DFT results

| Compound | Space group | System | Theory | Remark | Energy of substitution [eV] |
|---|---|---|---|---|---|
| KIBr₆ | C2/m, monoclinic | barium-on-potassium substitution, substituted fraction x = 1/4 | r²SCAN | doubtful: it includes the strain energy of another functional's geometry | -2.5 |
| Pb₃SnSe₃Te | Amm2, orthorhombic | gallium-on-lead substitution (next to 4 Se and 2 Te), substituted fraction x = 1/12 | HSE06 | doubtful: it includes the strain energy of another functional's geometry | 1.0 |
| MgLaZnIn₂ | I4̄m2, tetragonal | silicon-on-indium substitution, substituted fraction x = 1/10 | r²SCAN | - | 0.0 |
| BaAg2SnS2Se2 | C2 | Te substituting for Se, 1 in 8 | PET-OMAD-S (machine-learned potential) | - | 0.5 |
| Ga₆Ge₅ | R3̄c, rhombohedral | lead-on-gallium substitution, substituted fraction x = 1/36 | LDA | doubtful: it includes the strain energy of another functional's geometry | 1.0 |
| SrSn₂Te₃ | Pmc2₁, orthorhombic | germanium-on-tin substitution (6-fold site), substituted fraction x = 1/8 | r²SCAN | - | 0.5 |
| Sc₂MoGa₅ | I4mm, tetragonal | magnesium-on-scandium substitution, substituted fraction x = 1/8 | HSE06 | - | 1.4 |
| Mg₃RhIn₃ | P6₃/mmc, hexagonal | gallium-on-indium substitution, substituted fraction x = 1/12 | PET-MAD-S 1.6 (machine-learned potential) | - | 0.2 |
| KNaS | Pnma, orthorhombic | selenium-on-sulfur substitution, substituted fraction x = 1/8 | MACE-MPA-0 (machine-learned potential) | - | 0.0 |
| Y₂PtSi₃ | P6/mmm, hexagonal | germanium-on-silicon substitution, substituted fraction x = 1/12 | r²SCAN | - | 0.3 |
| B2 VRu | - | lithium-on-vanadium substitution, substituted fraction x = 1/16 | PBEsol | - | -0.7 |
| honeycomb Li₂IrO₃ | - | hafnium-on-iridium substitution, substituted fraction x = 1/6 | r2SCAN+D3(BJ)-ATM | - | -8.0 |
| BaCu₂Al₃ | Cmcm, orthorhombic | zinc-on-copper substitution, substituted fraction x = 1/8 | r²SCAN | - | 0.3 |
| W3B2 | P4/mbm | P substituting for B, 1 in 12 | r²SCAN | - | 1.6 |
| SrNiCuSi | P6̄m2, hexagonal | silver-on-copper substitution, substituted fraction x = 1/8 | r²SCAN | - | 0.6 |
| Cd₃STe₂ | P1, triclinic | chlorine-on-tellurium substitution (site 2 of 4), substituted fraction x = 1/8 | optB88-vdW | doubtful: it includes the strain energy of another functional's geometry | -0.8 |
| anticotunnite Mg₂Si | - | aluminum-on-silicon substitution, substituted fraction x = 1/16 | LDA | doubtful: it includes the strain energy of another functional's geometry | 0.9 |
| Al₆Ge₅ | R3̄c, rhombohedral | magnesium-on-germanium substitution (4-fold site), substituted fraction x = 1/20 | HSE06 | - | 2.0 |
| W₂Mo₇Pt₃ | Pm, monoclinic | zirconium-on-tungsten substitution (site 2 of 2), substituted fraction x = 1/4 | SevenNet-l3i5 (machine-learned potential) | - | -1.0 |
| orthorhombic Ta₃N₅ | - | tin-on-tantalum substitution (site 2 of 2), substituted fraction x = 1/18 | HSE06 | doubtful: it includes the strain energy of another functional's geometry | 6.6 |
| wurtzite ZnTe | P6₃mc, hexagonal | germanium-on-zinc substitution, substituted fraction x = 1/18 | PBEsol | - | 1.6 |
| SrMg4La5 | P4/mmm | Zr substituting for La (8-fold site), 1 in 20 | HSE06 | doubtful | 1.0 |
| HfTi5N4 | P-1 | S substituting for N (next to 1 Hf and 5 Ti), 1 in 12 | MACE-MPA-0 (machine-learned potential) | - | 2.3 |
| Au₇Zn | Fm3̄m, cubic | mercury-on-zinc substitution, substituted fraction x = 1/4 | HSE06 | - | 0.5 |
| WMo₂VTe₈ | P6̄m2, hexagonal | niobium-on-tungsten substitution, substituted fraction x = 1/4 | r2SCAN+rVV10 | - | -1.3 |
| MgZrRhAl | F4̄3m, cubic | silicon-on-aluminum substitution, substituted fraction x = 1/8 | r²SCAN | - | 0.8 |
| YRuGa3 | Pm-3m | Pb substituting for Ga (14-fold site), 1 in 18 | r²SCAN | - | 0.0 |
| Hf₂Ti₃Nb₃C₄ | P3m1, trigonal | phosphorus-on-carbon substitution (site 3 of 4), substituted fraction x = 1/16 | MS-PBEl | doubtful: it includes the strain energy of another functional's geometry | 1.2 |
| CaMgAl₄ | F4̄3m, cubic | yttrium-on-calcium substitution, substituted fraction x = 1/8 | PBEsol | - | -0.6 |
| Z phase (NbCrN) | - | phosphorus-on-nitrogen substitution, substituted fraction x = 1/8 | PET-OMAD-S (machine-learned potential) | - | 4.1 |
| YSi₂ | P6/mmm, hexagonal | zinc-on-silicon substitution, substituted fraction x = 1/16 | PBEsol | - | -0.6 |
| La₂SiO₅ | P2₁/c, monoclinic | iron-on-silicon substitution, substituted fraction x = 1/4 | r²SCAN | - | 5.7 |